Simulation summary

Pt2GeSi (Pmn21) by DFT (LDA) -> density of states N(E) averaged over approximately EF ± 0.2 eV 0.231 states/eV per atom
K4BePAs (R3m), +2.25% shear, axes [1-100] and [0001] by HSE06@PBE -> calculated minimum vertical band gap 1.619 eV